Simulation summary

crystal	space group	method	remark	result	experimental value
rock-salt SnSe	Fm-3m	RPBE	doubtful	shear modulus (Hill average) 27.65 GPa; Young's modulus (Hill average) 68.66 GPa; elastic constant C44 18.33 GPa; Poisson's ratio (Hill average) 0.242; longitudinal speed of sound in a polycrystal 3.770 km/s; transverse speed of sound in a polycrystal 2.200 km/s	SnSe (Pnma): transverse speed of sound = 1250 m/s, or 1.25 km/s (ultrasonic pulse echo); SnSe (α, Pnma): shear modulus = 16 GPa, Young's modulus = 39 GPa, Poisson's ratio = 0.22, longitudinal speed of sound = 2717 m/s, or 2.717 km/s
AgSn2	Fm-3m	DFT-PBE	-	shear modulus (Hill average) 2.81 GPa; Young's modulus (Hill average) 8.28 GPa; elastic constant C11 70.50 GPa; elastic constant C12 47.31 GPa; elastic constant C44 0.44 GPa	-
HgS2Zn	P3m1	PET-OMat-S (machine-learned potential)	-	shear modulus (Hill average) 22.87 GPa; Young's modulus (Hill average) 60.55 GPa; elastic constant C11 83.62 GPa; elastic constant C12 42.68 GPa; elastic constant C13 38.28 GPa; elastic constant C33 112.4 GPa	-
AlN7Sc6	R-3m	PET-OMAD-S+D3(BJ) (machine-learned potential)	-	shear modulus (Hill average) 169.7 GPa; Young's modulus (Hill average) 406.0 GPa; elastic constant C11 457.0 GPa; elastic constant C12 110.6 GPa; elastic constant C13 106.0 GPa; elastic constant C33 448.0 GPa	-